{"formula": "Sc12GaAl3", "sg": "P4/mmm", "case": "neutral Sc vacancy (site 3 of 5), 32-atom cell, from the pure elements", "xc": "r2SCAN", "defect formation energy [eV]": 1.50}
{"formula": "ZrSn2S6", "sg": "P-31m", "case": "two-dimensional (2D) nanosheet, 1L", "xc": "HSE06+D3", "E_vac − E_CBM [eV]": 5.65}
{"formula": "Sc3Mo4(100) slab", "sg": "I4/mmm", "case": "film thickness 4.8 Å", "xc": "AM05", "electronic DOS in a window of about ±0.2 eV centered on the Fermi energy [states/eV per atom]": 1.502}
{"formula": "CaZnPb(10-10) slab", "sg": "P6_3mc", "case": "film thickness 12.2 Å", "xc": "r2SCAN-L", "electronic DOS in a window of about ±0.2 eV centered on the Fermi energy [states/eV per atom]": 0.420}